Simulation summary

When the point defect Ni_Ru (next to 3 La and 6 Mg) in MgLaRu (P31m, No. 157) (1 in 9) is calculated with DFT-PBEsol, the DOS near E_F (about ±0.4 eV) is 0.555 states/eV per atom. We ran hybrid DFT (HSE06) on a neutral C vacancy in Nb4GaC2P (P-6m2) (32-atom cell) and found that its DOS near E_F (about ±0.4 eV) is 0.310 states/eV per atom. We ran DFT (LDA) on TiCu2Al (Fm-3m, No. 225) and found that its DOS near E_F (about ±0.4 eV) is 0.431 states/eV per atom. When a neutral Ti vacancy in TiVSi4 (C2/m) (36-atom cell) is calculated with DFT-PBEsol (remark: doubtful: it relaxed to a cell whose proportions differ from the given one's by over 8%), the DOS near E_F (about ±0.4 eV) is 0.408 states/eV per atom. When the point defect Co_Cu (next to 1 Cu and 11 Pd) in Pd8Cu3 (C2/m, No. 12) (1 in 9) is calculated with DFT (r2SCAN), the DOS near E_F (about ±0.4 eV) is 1.046 states/eV per atom, the spin polarization near the Fermi level is -20.47 %, the net magnetic moment of the simulation cell (spin only) is 7.074 μB and the largest atomic spin magnetic moment is 2.314 μB. When ordered Zr3Mo1.5W0.5 (Amm2, No. 38) is calculated with DFT (r2SCAN), the DOS near E_F (about ±0.4 eV) is 1.328 states/eV per atom and the ΔE_mix vs. I4/mmm Zr3W2 and I4/mmm Zr3Mo2 is 0.076 meV per atom. When S substituting for P (9-fold site) in Ca2Ni12P7 (P-6) (1 in 14) is calculated with hybrid DFT (HSE06), the DOS near E_F (about ±0.4 eV) is 0.361 states/eV per atom. When Sc6ZnIn (P4/mmm, No. 123) is calculated with vdW-DF3-opt2, the DOS near E_F (about ±0.4 eV) is 1.408 states/eV per atom. When LaCu2Au (Cmcm, No. 63) is calculated with DFT (LDA), the DOS near E_F (about ±0.4 eV) is 0.546 states/eV per atom. We ran hybrid DFT (HSE06) on the point defect C_i (q = 0) in VW3N4 (Pmm2, No. 25) (32-atom cell) and found that its DOS near E_F (about ±0.4 eV) is 0.332 states/eV per atom. We ran hybrid DFT (HSE06) on Cd substituting for Co in C15 TiCo2 (Fd-3m) (1 in 16) and found that its DOS near E_F (about ±0.4 eV) is 0.452 states/eV per atom and its spin polarization near the Fermi level is -1.60 %. When TaPd6Te (P4/mmm) is calculated with DFT (LDA), the DOS near E_F (about ±0.4 eV) is 0.541 states/eV per atom. When the point defect Ir_Ru in Sc4Ru2PdGa (R-3m, No. 166) (1 in 8) is calculated with hybrid DFT (HSE06), the DOS near E_F (about ±0.4 eV) is 0.346 states/eV per atom. When TiNbPdZn (P4mm, No. 99) is calculated with r2SCAN+D3(BJ), the DOS near E_F (about ±0.4 eV) is 0.729 states/eV per atom. We ran rev-vdW-DF2 on Co2Cu2Ni (C2/m, No. 12) and found that its DOS near E_F (about ±0.4 eV) is 1.022 states/eV per atom, its spin polarization near the Fermi level is -64.05 % and its largest atomic spin magnetic moment is 1.617 μB. When a neutral Au interstitial in YAu2Si2 (I4/mmm) (25-atom cell) is calculated with DFT (r2SCAN), the DOS near E_F (about ±0.4 eV) is 0.254 states/eV per atom. When Ca6CuPd2Au3 (Cmmm, No. 65) is calculated with SCAN, the DOS near E_F (about ±0.4 eV) is 0.488 states/eV per atom. We ran hybrid DFT (HSE06) on the point defect As_Ge (site 3 of 3) in ordered SrSi0.25Ge0.75 (Pmm2, No. 25) (1 in 12) and found that its DOS near E_F (about ±0.4 eV) is 0.339 states/eV per atom. We ran N12 on TiRhCu4 (F-43m, No. 216) and found that its DOS near E_F (about ±0.4 eV) is 0.652 states/eV per atom. When the point defect V_O (q = 0) (site 2 of 2) in La2IrRhP2O2 (P-4m2, No. 115) (32-atom cell) is calculated with r2SCAN+D3(BJ), the DOS near E_F (about ±0.4 eV) is 0.448 states/eV per atom. We ran DFT-PBEsol on HfVZrCrN4 (Pmm2, No. 25) and found that its DOS near E_F (about ±0.4 eV) is 0.474 states/eV per atom, its spin polarization near the Fermi level is 20.93 %, its isotropic shear modulus μ (Hill approximation) is 155.0 GPa, its VRH-averaged elastic modulus E is 388.1 GPa, its ω_max(Γ) of the simulation cell is 594.3 cm^-1 and its largest atomic spin magnetic moment is 2.163 μB. We ran MVS on the point defect V_Rh (q = 0) in RhPd7 (Fm-3m, No. 225) (32-atom cell) and found that its DOS near E_F (about ±0.4 eV) is 1.769 states/eV per atom. We ran DFT-PBEsol on the point defect Fe_Ir in Mo3Ir (Pm-3n, No. 223) (1 in 8) and found that its DOS near E_F (about ±0.4 eV) is 1.034 states/eV per atom, its spin polarization near the Fermi level is 0.63 %, its net magnetic moment of the simulation cell (spin only) is 2.966 μB and its largest atomic spin magnetic moment is 2.162 μB. We ran DFT-PBEsol on TiSi2 (titanium disilicide) (P3212, No. 153) and found that its DOS near E_F (about ±0.4 eV) is 0.412 states/eV per atom.